Q: What does MS2 give for a sheet of GaSbSe3 (remark: doubtful)?
A: The electron affinity χ is 4.44 eV.

Task: estimate the DFT-PBE result for a free-standing 2D crystal of Se<sub>2</sub>W.
Answer: electron affinity χ 3.55 eV

Q: What does DFT-PBEsol give for a free-standing 2D crystal of InTe?
A: The electron affinity χ is 3.81 eV.

Task: estimate the HSE06@PBE result for a free-standing 2D crystal of GaNbO<sub>2</sub>Se<sub>2</sub> (remark: doubtful).
Answer: electron affinity χ 4.21 eV

Q: What does DFT-PBEsol give for a sheet of GeSb2S4 (-1% biaxial strain in its plane) (remark: doubtful)?
A: The electron affinity χ is 4.80 eV.

Task: estimate the DFT-PBEsol result for a sheet of HfSe2 (-0.5% biaxial strain in its plane).
Answer: electron affinity χ 5.56 eV

Task: estimate the DFT-HSE06 result for a free-standing 2D crystal of Ga<sub>2</sub>In<sub>2</sub>SeTe<sub>5</sub> (remark: doubtful).
Answer: electron affinity χ 3.75 eV

Q: What does AM05 give for a free-standing 2D crystal of Se<sub>2</sub>Ti (keeping the SnSe<sub>2</sub> lattice)?
A: The electron affinity χ is 5.40 eV.

Q: What does DFT (LDA) give for a sheet of Bi3Sb3SeS2Te6 (remark: doubtful)?
A: The electron affinity χ is 4.34 eV.

Task: estimate the DFT-PBEsol result for a free-standing 2D crystal of Br<sub>2</sub>GeLa<sub>2</sub>.
Answer: electron affinity χ 4.31 eV

Task: estimate the HSE06@PBE result for a free-standing 2D crystal of MoSSe.
Answer: electron affinity χ 3.42 eV

Task: estimate the r²SCAN+D4 result for a sheet of InBiSb4Se6Te3 (+1.2% biaxial strain in its plane) (remark: doubtful).
Answer: electron affinity χ 4.76 eV